Computed values

[WC] AlFe2RuC [P4/mmm], ↑↑↓ (remark: doubtful): energy difference E − E(ferromagnetic start) = -0.408 meV per Fe atom
[MACE-MPA-0 (machine-learned potential)] Bi2Lu6O [Fm-3m]: formation energy per atom = -0.83 eV atom⁻¹
[PET-OMAD-S+D3(BJ) (machine-learned potential)] ordered Ga0.5Al0.5Sb [Pmm2]: G_Hill = 27.91 GPa, aggregate Young's modulus Y (VRH) = 71.57 GPa, largest normal-mode wavenumber at the simulation cell's Brillouin-zone center = 347.1 1/cm, energy per atom referenced to the P-4m2-ordered phase with 22% unlike pairs = 1.267 meV atom⁻¹, Poisson's ratio (Voigt–Reuss–Hill average) = 0.282, calculated Vickers hardness (empirical relation) = 4.215 GPa [measured: Ga0.5Al0.5Sb (alloy, F-43m): Knoop hardness 335 kgf/mm², or 3.29 GPa (polycrystal)]
[MACE-MPA-0 (machine-learned potential)] Al2BaO4 [P6322], +1.2% equibiaxial strain in (0001): strain energy = 2.480 meV atom⁻¹, mean in-plane stress (negative in compression) = 2.104 GPa